First-principles data

- alpha-quartz silica in P3_221, Ga–Li complex (Ga_{Si}–Li_{i}), charge -1, spin 1/2, about C1 symmetry, nucleus: O with 1 Si at 1.58 Å, 1 Li at 1.82 Å and 1 Ga at 2.01 Å, 2.01 Å from the atom with the most spin: r2SCAN on HSE06 geometries (remark: this charge is never the stable one) quadrupole coupling eQVzz/h of ¹⁷O -4.04 MHz, net spin on the atom (in its Voronoi cell) 0.012 electrons
- rock-salt magnesium oxide, N–Na complex (NO–NaMg), charge +1, spin 1/2, about Cs symmetry, nucleus: O with 6 Mg at 2.09 to 2.15 Å, 2.71 Å from the atom with the most spin, mean of 2 alike: DD-PBE0 on HSE06 geometries (remark: this charge is never the stable one; the sign means little, as η is near 1) quadrupole coupling eQVzz/h of ¹⁷O -0.81 MHz